crystal  space group  system  method  remark  result
RuMgAs  P-62m, hexagonal  (10-10)-oriented surface, film 11.6 angstroms in thickness  rMS-RPBEl  -  density of states within about 0.2 eV of the Fermi level 0.583 states/eV per atom
CuAuCaGe2  I-4m2, tetragonal  (100)-oriented surface, film 10.6 angstroms in thickness  r²SCAN  -  density of states within about 0.2 eV of the Fermi level 0.417 states/eV per atom
Co3Fe4  R-3m, rhombohedral  (0001)-oriented surface, film 17.0 angstroms in thickness  HSEsol  doubtful  density of states within about 0.2 eV of the Fermi level 0.261 states/eV per atom; spin polarisation near the Fermi level -8.64 %
IrBa2O3  Immm, orthorhombic  (010)-oriented surface, film 6.0 angstroms in thickness  GGA-PBEsol  -  density of states within about 0.2 eV of the Fermi level 0.633 states/eV per atom